Computed values

formula & space group & case & functional & remark & result \\
\hline
Ag11CuSn3Sb & Pmm2 & - & r2SCAN+SOC & - & density of states within about 0.4 eV of the Fermi energy 0.255 states/eV per atom \\
Pd5AuCu2 & I4/mmm & neutral N interstitial (N_i), 32-atom cell & DFT (r2SCAN) & - & density of states within about 0.4 eV of the Fermi energy 0.769 states/eV per atom \\
LaNi4Ge2 & I4/mcm & - & optPBE-vdW & - & density of states within about 0.4 eV of the Fermi energy 0.705 states/eV per atom \\
VPt4Ni3 & I4/mmm & neutral O interstitial, 32-atom cell & DFT (r2SCAN) & doubtful & density of states within about 0.4 eV of the Fermi energy 0.889 states/eV per atom; spin polarization ratio near the Fermi energy -45.53 %; net spin magnetisation per cell 10.21 μ_B; highest spin magnetic moment among all atomic sites 1.048 μ_B \\